With LDA, we obtain for NbZrSiGe [Pmm2, no. 25] (at 6 GPa) a lattice constant a of 3.696 Å, a lattice constant b of 7.420 Å, a lattice constant c of 4.716 Å, a density of 7.315 g/cm³, a mean distance to the nearest neighbour of 2.614 Å and a shortest distance from Ge to its first shell of neighbours of 2.604 Å.

With WC, we obtain for PbCa$_2$BaS [P4/mmm, no. 123] a volume of 34 Å³/atom.

As measured, InP (F-43m) has an electron mass of 0.077 m_e (conductivity). Calculations on zinc-blende InP [F-43m] with revPBE yield a mean electron mass of 0.04 m_e.

With r2SCAN, we obtain for MgCdC$_2$S$_6$ [R$\bar{3}$, no. 148] (-0.5% biaxial strain in the (0001) plane) a strain normal to the (0001) plane of 0.599 %.

Calculations on SrBa$_3$O$_2$Br$_4$ [Cm, no. 8] (on the lattice of Ba3SrO2I4) with LDA yield a calculated band gap of 3.0 eV.

Calculations on SrCaC2O6 [Pmc21] ((001) in-plane biaxial strain of +1.5%) with PBE (remark: doubtful) yield a hole mass (harmonic mean over directions) of 4.014 m_e.

Calculations on Al$_2$Mo$_3$Ti$_3$C$_4$ [P3m1, no. 156] with WC (remark: doubtful: it includes the strain energy of another functional's geometry) yield an energy of formation of -0.5 eV/atom.

With PBEsol, we obtain for alpha-AlLiO$_2$ [R$\bar{3}$m, no. 166] (-0.5% uniaxial strain along [0001]) a mean transverse strain of 0.033 %.

Calculations on CuLaSrO$_4$ [Cmmm, no. 65] with PBEsol yield an energy of formation of -2.4 eV/atom.

Calculations on In$_2$PSb [P3m1, no. 156] (+0.5% biaxial strain in the (11-20) plane) with SCAN yield a calculated band gap of 0.0 eV.

Calculations on BaGeO$_3$ [R32, no. 155] (on the lattice of PbGeO3) with PBE yield a mean distance to the nearest neighbour of 2.047 Å and a mean distance from the Ba site to its 3 nearest neighbours of 2.367 Å.

With rev-vdW-DF2, we obtain for Mn$_2$PBr [R3m, no. 160] (at 3 GPa) (remark: doubtful) a density of states within about 0.2 eV of the Fermi level of 0.549 states/eV per atom and a spin polarisation near the Fermi level of -18.02 %.